CsTl3Bi2 (C2/m), (201) surface
functional: RPBE
remark: relaxed again to a c axis 8% longer than its try's
adsorption energy of H by RPBE: 0.35 eV

VCu2KS4 (No. 40)
functional: r2SCAN
density: 3.24 g/cm³
energy above competing phases: -4 meV/atom
cohesive energy: 4.11 eV/atom